Calculated properties

Crystal & Space group & System & Functional & Remark & Result \\
\hline
monoclinic HfO2 & P21/c & La on Hf's site next to interstitial H, net spin 0 μB at charge 0 and 1 μB at charge -1 & HISS & one charge is never the lowest (negative U); such values missed their lab check & Franck–Condon relaxation energy in charge state 0 after a vertical transition from charge state -1 1.10 eV; electron–phonon coupling strength (Huang–Rhys factor) in charge state 0, from the geometry of charge state -1 27; effective phonon energy ħΩ in charge state 0, along the 0/-1 configuration coordinate 34 meV; effective phonon energy ħΩ in charge state -1, along the 0/-1 configuration coordinate 31 meV \\
O-vacancy defect in a-In-Ga-Zn-O of metal composition In:Ga:Zn = 1:3:6 (atomic) & - & 154-atom cell, configuration 7, Fermi energy at the conduction band edge, ½O₂ reference & HSE06 & a learned potential made the glass; not checked against measurements & lowest defect formation energy over all sites, charge state +2 2.85 eV; lowest defect formation energy over all sites, charge state 0 2.38 eV \\
cyclo[CH(O)CHCHCHCH]* on Ir(211) & - & - & r2SCAN+rVV10//rev-vdW-DF2 & the same calculation in rev-vdW-DF2 missed its lab check & ΔE_f (vs. H₂O(g), CH₄(g), H₂(g)) 4.24 eV \\
zinc-blende GeSi & F-43m & Er on Si's site, ordered model, charge +1, Er relaxed off the site & r2SCAN & rough, as its electronic state depends on the k-points & minimum erbium–germanium separation within the combined coordination environment of Er and its starting site 2.67 Å; erbium–germanium separation (2nd closest Ge atom neighbouring Er or its initial position) 2.70 Å; Er–Ge distance (3rd to 4th nearest Ge among the neighbors of Er and of its initial site) 2.82 Å \\
MoOCl₄ precursor or reactant on a dried a-SiO₂ film surface with strained, exposed Si and 1.4 free OH/nm² & - & coverage 0.69 per nm², reacted: its Mo on 1 O, its O on 1 Si, inserted into a surface bond, and in the surface 1 Si-O bond opened & rev-vdW-DF2//r2SCAN+rVV10 & the same calculation in r2SCAN+rVV10 missed its lab check; one small patch, and a learned potential made the glass; the surface is metastable, as it has a lower form; other products may be lower & ΔE_ads, reactive, from the gas phase (exothermic < 0) -1.31 eV \\
wurtzite ZnO & P63mc & N on O's site, charge +2, spin 1/2, about Cs symmetry, nucleus: O with 4 Zn at 1.96 to 1.99 Å, 3.28 Å from the atom with the most spin, mean of 2 alike & HSE06 & this charge is never the stable one & ¹⁷O HFC principal value A_ii (lowest in magnitude) -5.24 MHz; principal component of A(¹⁷O) with the second-largest magnitude -5.29 MHz; principal component of A(¹⁷O) with the largest absolute value -14.3 MHz; core correction A_1c to the ¹⁷O Fermi-contact hyperfine coupling 2.36 MHz \\
the gas-phase dissociative ionization e⁻ + SnMe2F2 → SnMe2F + F⁺ + 2 e⁻ & - & - & PBE0-D3(BJ)//ωB97X-D3(BJ) & not checked against measurements & E_th (thermochemical, 0 K) 22.47 eV \\
InGaZnO₄ in a low-density amorphous state at 5.24 g/cm³ & - & In atom (bonded to 5 O; 3.14 Å from the defect) at an O vacancy holding one H (charge -1; as H on metal; the missing O was bonded to 2 Ga and 1 Zn; nearest metals Ga at 1.4 Å, Ga at 1.4 Å, Zn at 1.9 Å, Ga at 3.8 Å and In at 3.8 Å) & HSE06 on r2SCAN geometries & such values missed their lab check, which had only other elements; a learned potential made the glass; metals trap two of the electrons, and in HSE06 such forms are almost never as stable as charge +1 & ¹¹⁵In NMR quadrupolar coupling parameter C_Q 179 MHz \\
H₂ on Mo(110) with 7.1 preadsorbed CO per nm² & - & surface cell area 1.12 nm² & r2SCAN+rVV10//rev-vdW-DF2 & the same calculation in rev-vdW-DF2 missed its lab check on clean surfaces; it may split as it lands & change in adsorption energy relative to the clean surface (positive = weaker binding) 0.17 eV \\
non-crystalline In–Ga–Zn oxide with [In]:[Ga]:[Zn] = 1:4:1 & - & O atom (bonded to 3 Ga; 2.71 Å from the defect) at interstitial H (charge -1; as H on metal; nearest metals Zn at 1.6 Å, Ga at 1.8 Å, Ga at 2.7 Å, Ga at 3.4 Å and Ga at 3.4 Å) & LAK on r2SCAN geometries & such values missed their lab check; a learned potential made the glass; usually not the lowest form at this charge & oxygen-17 quadrupolar coupling C_Q 6.35 MHz \\
β-trisilicon tetranitride & P6₃/m & Hᵢ–Hᵢ center, charge -1, spin 1/2, about Cs symmetry, nucleus: N with 3 Si at 1.71 to 1.75 Å, 1.75 Å from the atom with the most spin, mean of 2 alike, the higher in isotropic coupling's size of 2 such & r2SCAN on HSE06 geometries & this charge is never the stable one; in a test radical the isotropic part was over 25% off the all-electron value & ¹⁴N isotropic hyperfine coupling constant 42.0 MHz; ¹⁴N anisotropic hyperfine constant b (A∥ = a + 2b) 1.39 MHz \\
the reaction Rh(hfac)(CO)2* + O* → Rh(CF3C(O)CC(CF3)O)(CO)2* + OH* on Rh(211) & - & hfac: hexafluoroacetylacetonate & harmonic transition-state theory on optB88-vdW//rev-vdW-DF2 & the same calculation in rev-vdW-DF2 missed its lab check on barriers & log10 of the forward rate constant in site⁻¹ s⁻¹ at 200 °C and unit coverages -10.0; log10 of the forward rate constant in site⁻¹ s⁻¹ at 300 °C and unit coverages -6.2; log10 of the forward rate constant in site⁻¹ s⁻¹ at 400 °C and unit coverages -3.6; log10 k_b (s⁻¹ per site, unit coverages) at 300 °C -8.0 \\
S substituting for Si at the Σ5 (210)[001] symmetric tilt grain boundary in fluorite NiSi2 & - & substituting for Si 0.9 Å from the boundary plane, one solute atom per 1.30 nm² & r2SCAN & not checked against measurements & solute binding energy relative to a substitutional site in bulk NiSi₂, negative if bound -0.98 eV \\
clean Co(0001) & - & surface Co atom (bonded to 9 Co, and to C and W of the adsorbate; level with the adsorbate-free surface's top heavy atom; one of 2 alike) beside reacted W(CO)6 (split into C5O5W (on Co) and CO (on Co)), adsorbed at a surface density of 1.19 × 10¹⁴ per cm² & r2SCAN+rVV10 & other products may be lower & smallest bonded Co–Co distance 2.39 Å; longest Co-Co bond distance 2.58 Å; Co–C bond length to the adsorbate 1.95 Å; Co–W bond length to the adsorbate 2.52 Å \\
non-crystalline In–Ga–Zn oxide with [In]:[Ga]:[Zn] = 2:2:1 & - & O atom (bonded to 3 In; 3.93 Å from the defect) at interstitial H (charge -1; as H on metal; nearest metals Ga at 1.8 Å, In at 1.9 Å, Ga at 2.8 Å, In at 3.1 Å and In at 3.3 Å) & r2SCAN & such values missed their lab check; a learned potential made the glass; usually not the lowest form at this charge & oxygen-17 quadrupolar coupling C_Q 5.25 MHz; quadrupole asymmetry parameter η 0.32 \\
CN(a) → C(a) + N(a) step on a TaSi₂(10-12) slab with Si termination & - & - & harmonic transition-state theory on r2SCAN+rVV10//rev-vdW-DF2 & the same calculation in rev-vdW-DF2 missed its lab check on barriers; the surface itself rearranges & log10 of the forward rate constant in s⁻¹ at 200 °C 2.3; log10 of the forward rate constant in s⁻¹ at 300 °C 4.1; log10 of the forward rate constant in s⁻¹ at 400 °C 5.4; log10 k_b (s⁻¹ per site, unit coverages) at 300 °C -0.4 \\
non-crystalline In–Ga–Zn oxide with [In]:[Ga]:[Zn] = 1:3:2 & - & Zn atom (with a share of the trapped electrons; neighbours O at 1.98, 1.99 and 2.02 Å; nearest metal Ga at 2.36 Å; 4.23 Å from the defect) at an O vacancy holding one H (charge -1; as H on metal; the missing O was bonded to 2 In, 1 Ga and 1 Zn; nearest metals Ga at 1.8 Å, In at 1.9 Å, Zn at 2.6 Å, In at 3.0 Å and Ga at 3.6 Å) & r2SCAN & such values missed their lab check; a learned potential made the glass; it may ionize in a larger cell; metals trap two of the electrons, and in HSE06 such forms are almost never as stable as charge +1 & ⁶⁷Zn NQCC (C_Q) 11.6 MHz; quadrupole asymmetry parameter η 0.37 \\
isolated neutral Ba–Bi diatomic system & - & head-on approach along the lowest potential curve found, at the stated c.m. energy & scalar-relativistic Hartree-Fock & not checked against measurements & closest-approach distance at 300 eV 1.078 Å; closest-approach distance at 1000 eV 0.802 Å; closest-approach distance at 3000 eV 0.586 Å \\
Si (elemental silicon) & - & Znᵢ center, lowest formation energy configuration for each q & DD-r2SCAN & - & (0/+1) CTL above the VBM 0.63 eV; pressure coefficient of the (+1/0) transition level relative to the valence band maximum -5 meV/GPa; rate of change with pressure of E_C − E_T for the (+1/0) level -12 meV/GPa \\
GaAs (gallium monoarsenide) & - & P(Ga) center, charge +1, spin 1/2, about C3v symmetry, nucleus: As with 4 Ga at 2.45 Å, 7.99 Å from the atom with the most spin, mean of 6 alike & HSE06 & rough, as it's sensitive to the k-mesh & C_Q(⁷⁵As) 5.07 MHz; η 0.68 \\
a regular Si-Ge bond near the interface of SiO2 on Ge(001) & - & 0.2 Å into the amorphous SiO2 from interface 2, total charge 0, reaction: Si-Ge + H2 → Si-H + H-Ge & HISS & one path at one site in one model; not checked against measurements & reverse activation energy 1.52 eV \\
CH₃C(CH₂)C(CH₃)CH₃ on Al-terminated RuAl(100) & - & - & rev-vdW-DF2 & - & q_ads (Bader) -0.90 e; adsorbate-induced work function change, one adsorbate per 1.07 nm² -0.25 eV; top harmonic vibrational frequency of the adsorbed species 3058 1/cm \\
gas-phase reaction SnCl3(OAc) → SnCl3 + OAc & - & - & PBE0-D3(BJ) & not checked against measurements & bond-breaking enthalpy at 298 K 329.2 kJ mol⁻¹; ΔS of reaction at T = 298 K and p = 1 bar 190 J/(mol K) \\
zinc-blende ZnS(110), with one H2S for each top Zn, a third of them split into SH and H & - & band of the torsion of SH bonded to Zn (mixed with the bend of SH bonded to three Zn; the higher in wavenumber of 2 such; one mode per cell), 1.2 nm² cell & r2SCAN+rVV10 & not checked against measurements & out-of-plane IR intensity per cell 0.1 km/mol \\
w-Al₀.₆₇Sc₀.₃₃N:Ga with Ga at 16.7% of cation sites & - & zero pressure, one Al₂₄Sc₁₆Ga₈N₄₈ SQS, single-domain state & PBEsol & not checked against measurements & elastic stiffness constant C11 290 GPa; elastic stiffness constant C12 146 GPa; elastic stiffness constant C13 129 GPa; elastic stiffness constant C33 197 GPa; elastic stiffness constant C44 90 GPa \\
the reaction AlH(CH3)2F* + TaF4* → Al(CH3)2F* + TaHF4* on Al-terminated Al3Ta(110) & - & - & optB88-vdW//rev-vdW-DF2 & this method puts whole depositions too far uphill & energy of reaction with all species adsorbed separately 0.05 eV \\
Ta diffusion in bulk hcp Ru & - & - & RPBE & the same calculation in r2SCAN missed its lab check & migration energy of the Ta–vacancy pair on Ru sites 2.18 eV \\
O-site vacancy defect within a 180° ferroelectric domain wall lying in the (100) plane of tetragonal BaTiO₃ & - & film lattice parameters a and b pinned to SrTiO₃, defect charge +2, on site (0.5, 0.5, 0) of the non-polar prototype cell, one defect in every 65 Å² of wall plane, wall held planar throughout its motion & PBEsol on r2SCAN+rVV10 geometries & not checked against measurements & barrier to domain-wall motion in the defect-free reference, same wall area 0.307 eV \\
non-crystalline In–Ga–Zn oxide with [In]:[Ga]:[Zn] = 2:1:2 & - & O atom (bonded to 1 In, 1 Ga and 2 Zn; to 1 In, 1 Ga and 1 Zn without the defect; 3.08 Å from the defect) at an O vacancy holding two H (charge 0; as two H on metals; the missing O was bonded to 2 In, 1 Ga and 1 Zn; nearest metals Zn at 1.9 Å, In at 2.2 Å, Ga at 2.3 Å, In at 2.6 Å and Zn at 3.1 Å) & r2SCAN & not checked against measurements; a learned potential made the glass; includes a lasting rearrangement of the glass; with the core hole its sign may differ & initial-state chemical shift of the O 1s binding energy from its mean in the defect-free film -0.03 eV; O 1s binding energy shift without final-state effects, relative to the same atom in the absence of the defect -0.06 eV \\
4H-carborundum & - & N(C)–Oᵢ center, 4H polytype, charge +1, Cs symmetry, local vibrational mode: the highest of 2, an asymmetric C-O-Si stretch & r2SCAN & - & mode kinetic energy fraction on the defect O 0.68; fractional contribution to the mode kinetic energy from a C neighbour 1.42 Å away from the O of the defect 0.23; fractional contribution to the mode kinetic energy from a Si neighbour 1.59 Å away from the O of the defect 0.08; tilt of the defect O atom's oscillation direction away from the c-axis 70 deg \\
gas-phase reaction V(NtBu)H3 → V(NtBu)H2 + H & - & - & ωB97M(2)//PBE0-D3(BJ) & not checked against measurements & bond-breaking enthalpy at 298 K 253.2 kJ mol⁻¹ \\
amorphous indium-gallium oxide (3:1 In:Ga) & - & In atom (bonded to 6 O; 3.68 Å from the defect) at an O vacancy (charge 0; the missing O was bonded to 2 In and 1 Ga; nearest metals Ga at 1.6 Å, In at 2.0 Å, In at 2.6 Å, In at 2.9 Å and In at 3.7 Å) & r2SCAN & such values missed their lab check, which had only other elements; a learned potential made the glass & ¹¹⁵In NMR quadrupolar coupling parameter C_Q 220 MHz; quadrupole asymmetry parameter η 0.68 \\